With r²SCAN, we obtain for Bi on Ti's site in rhombohedral BaTiO3 in R3m a Bader charge on Bi for defect charge state q = +1 of 2.64 e and a Bader charge on Bi for defect charge state q = -1 of 1.98 e.
Calculations on the 14 non-hydroxyl O atoms (those within 4 Å of the defect) at interstitial H (charge +1; as a hydroxyl; nearest metals Ga at 2.4 Å, Ga at 2.4 Å, Ga at 2.4 Å, In at 2.8 Å and In at 2.9 Å) in amorphous indium-gallium oxide (2:1 In:Ga) with r²SCAN (remark: not checked against measurements; a learned potential made the glass; without the cell's charged background, about 0.2 eV higher per unit of positive charge) yield a mean O 1s binding energy shift in the initial-state approximation, relative to the same atoms without the defect of 0.22 eV.
With HSE06 on r2SCAN geometries, we obtain for an O atom (bonded to 2 In and 1 Zn; 3.37 Å from the defect) at an O vacancy with one H 3.6 Å away (charge -1; as H on metal; the missing O was bonded to 1 In and 3 Zn; the metals nearest to the vacant site are In at 2.0 Å, Zn at 2.1 Å, In at 2.4 Å, In at 2.6 Å and Zn at 3.1 Å) in amorphous In-Zn oxide (In:Zn = 1:1) (remark: such values missed their lab check; a learned potential made the glass; it may ionize in a larger cell; metals trap two of the electrons, and in HSE06 such forms are almost never as stable as charge +1) an oxygen-17 quadrupolar coupling C_Q of 5.27 MHz.
Calculations on a defect pair of a Ba-on-Hf substitution and a Cu interstitial in monoclinic HfO2 in No. 14 (charge 0, spin 1/2, about C1 symmetry, nucleus: Hf with 7 O at 2.05 to 2.30 Å, 3.8 Å from the atom with the most spin) with HSE (remark: hardly checked against measurements for such a metal; the isotropic part lacks core polarization) yield a ¹⁷⁷Hf HFC principal value A_ii (lowest in magnitude) of 4.32 MHz, a hafnium-177 hyperfine interaction tensor eigenvalue with the middle absolute value of 4.36 MHz and a principal component of A(¹⁷⁷Hf) with the largest absolute value of 7.32 MHz.
Calculations on a defect pair of a F monovacancy and a F monovacancy in fluorite CaF2 (lowest-energy configuration for each charge state) with DD-r2SCAN (remark: not checked against measurements) yield a lowest principal elastic dipole moment at charge 0 (positive sign: defect expands the lattice) of 0.4 eV, a P_2 (q = 0), elastic dipole tensor eigenvalue with P_1 ≤ P_2 ≤ P_3 (positive for expansion) of 1.8 eV and a P_1 in the 0 charge state (elastic dipole principal values ordered P_1 ≥ P_2 ≥ P_3, positive for dilatation of the crystal) of 3.0 eV.
With HSE06 on r2SCAN+rVV10 geometries, we obtain for polar orthorhombic (Pca21) Hf0.5Zr0.5O2 ((011) film, +3% biaxial strain, one Hf16Zr16O64 SQS, lowest-barrier unconstrained switching path found, 32 f.u.) (remark: not checked against measurements; the path passes a structure below both polar states) a ferroelectric switching barrier of 27.3 meV per formula unit.
Calculations on a Ga atom (bonded to 4 O; 3.43 Å from the defect) (the higher in coupling of 2 such) at an O vacancy with one H 2.4 Å away (charge -1; as H on metal; the missing O was bonded to 4 Ga; the metals nearest to the vacant site are Ga at 1.2 Å, Ga at 1.5 Å, Ga at 3.2 Å, Ga at 3.4 Å and Ga at 3.4 Å) in Ga2O3 in the amorphous state with HSE06 on r2SCAN geometries (remark: such values missed their lab check; a learned potential made the glass; metals trap two of the electrons) yield a quadrupole interaction constant C_Q of the ⁷¹Ga nucleus of 10.0 MHz.
Calculations on SiH3Cl(ads) on NbSi2(10-12) with Si termination and a precoverage of 13.7 Si/nm² (simulation cell of 1.53 nm² in the surface plane) with optB88-vdW//rev-vdW-DF2 (remark: the same calculation in rev-vdW-DF2 missed its lab check on clean surfaces; the layer has a lower arrangement that the search missed) yield an adsorption energy E_ads (negative = bound) of -0.47 eV.